PBEsol predicts that LuBaO$_2$Cl [P4mm] has a shear modulus (VRH average) of 22.07 GPa, an E$_{VRH}$ of 58.04 GPa, a C11 of 106.6 GPa, a C12 of 55.52 GPa and a C13 of 38.28 GPa.
PET-OMat-S (machine-learned potential) predicts that ZnAg$_3$Sc$_2$Mg$_2$ [P-4m2] (remark: without LO-TO splitting) has a highest Γ-point phonon frequency of 235 cm⁻¹.
r2SCAN gives PdTiS$_2$ [P-6m2] an average volume per atom of 18.0 Å^3/atom.
r2SCAN predicts that Zn$_2$CdS$_2$Se [I-4m2] (on the lattice of MgZn2S2Se) has a calculated band gap E$_g$ of 1.97 eV.
Measurements on unstrained WS2 (3R, R3m) find an optical gap of 2.07 eV. HSE06+D3(BJ) gives 3R-WS2 [R3m] (+4.5% biaxial strain in the (0001) plane) a calculated band gap E$_g$ of 0.66 eV.
PBEsol+U gives Mg2CdZnTe2Se2 [Pmm2] an average volume per atom of 28.6 Å^3/atom.
vdW-DF-C09 gives dehydroxylated pyrophyllite (Al2Si4O11) [P-1] (-1.5% uniaxial strain along [010]) a calculated minimum vertical band gap of 4.418 eV.
PET-MAD-S 1.6 (machine-learned potential) gives ordered Si$_{2.5}$Ge$_{0.5}$C$_2$ [I-4m2] a shear modulus (VRH average) of 105.3 GPa, an E$_{VRH}$ of 264.7 GPa, a C11 of 346.2 GPa, a C12 of 64.57 GPa, a C13 of 128.3 GPa and a C33 of 299.8 GPa.